{"compound": "Nb3MoS8", "space_group": "Cm", "system": "sheet, 1 layer", "method": "PBE+D3(BJ)", "near-Fermi-level density of states (DOS, window half-width ≈ 0.2 eV) [states/eV per atom]": 0.509}
{"compound": "TiNbCN", "space_group": "R3m", "system": "(11-20) surface, 9.2 Å film", "method": "DFT-PBE", "near-Fermi-level density of states (DOS, window half-width ≈ 0.2 eV) [states/eV per atom]": 0.361}